DFT results

Formula  Space group  Functional  Net magnetic moment [μB per atom]
Ba3Bi5O12  P1  DFT-r2SCAN  0.00
BaGa2Zn2  I4/mmm  DFT-r2SCAN  0.00
NaO12Re3Sr  P63/m  DFT-HSE06  0.00
Au2Ga2Y  I4/mmm  DFT-r2SCAN  0.00
ordered Cs0.2Li0.8Cl  Amm2  DFT-PBE  0.00
ordered Cs0.75Rb0.25Te  Pm  r²SCAN+rVV10  0.00
GaLaPd  Pnma  DFT-r2SCAN  0.00
KBO2  Cmc21  DFT-HSE06  0.00
La2MnCrO6  C2/m  r²SCAN+U  0.00
Ni2PdI6  P-31m  r²SCAN+rVV10  0.00
AcCl4Cu  P-6  r²SCAN+rVV10  0.00
Rh4SbTe7  R3  optB86b-vdW  0.00
Fe2Se4Sr  I4/m  r²SCAN+rVV10  0.00
LiSnTe2Tl  P4/nmm  r²SCAN+rVV10  0.00
As2Cu2Y  P4/nmm  DFT-r2SCAN  0.00
AuCuI4  P42/m  DFT-HSE06  0.00